Simulation summary

compound  system  functional  remark  result
In-doped wurtzite AlN with In on 16.7% of cation sites  fully relaxed, single Al40In8N48 SQS  DFT-r2SCAN  not checked against measurements  a-axis lattice constant 3.177 Å; c lattice parameter 5.109 Å
polar orthorhombic (Pca21) ZrO2 with Ce on 6.25% of the cation sites  (001)-oriented film at +3% biaxial strain, single Zr30Ce2O64 special quasirandom structure  DFT (LDA)  not checked against measurements  a-axis lattice constant 5.386 Å; unit-cell edge b 5.195 Å; c lattice parameter 4.960 Å